First-principles data

Compound, System, Functional, Remark, Result
reaction Ru(CH2CHCHCH2)(PhEt)* → Ru(cyclo[C(CH2CH2)CHCHCHCHCH])(CH2CHCHCH2)* + H* on Ru(10-15) precovered with 5.9 CO per nm², "1.69 nm² cell, PhEt: ethylbenzene", rev-vdW-DF2, this method missed its lab check on clean surfaces' barriers; an adsorbed state may be short-lived, activation barrier relative to the adsorbed reactant 1.10 eV
amorphous GaZnO_x (Ga/Zn = 1/2), "O atom (neighbours Ga at 1.89 Å (which has 4 O), Ga at 1.92 Å (4 O), Zn at 2.04 Å (4 O), Zn at 2.06 Å (4 O)), defect-free, quenched sample 3, 1 eV broadening, energy scale calibrated to ZnO's measured peak", LAK with a full core hole on r2SCAN geometries, not checked against measurements; a learned potential made the glass, X-ray absorption cross section at the single peak of the oxygen K edge 1.47 Mb